Simulation summary

| compound | case | theory | remark | quadrupole coupling C_Q of ⁶⁷Zn [MHz] | field-gradient asymmetry η |
|---|---|---|---|---|---|
| amorphous InGaZnO4 | Zn atom (bonded to 4 O; 3.54 Å from the defect) at an O vacancy (charge +2; the missing O was bonded to 1 Ga and 3 Zn; nearest metals Zn at 2.1 Å, Zn at 2.1 Å, Ga at 2.1 Å, Zn at 2.3 Å and Ga at 3.1 Å) | r2SCAN | such values missed their lab check; a learned potential made the glass; the sign means little, as η is near 1 | 14.4 | 0.96 |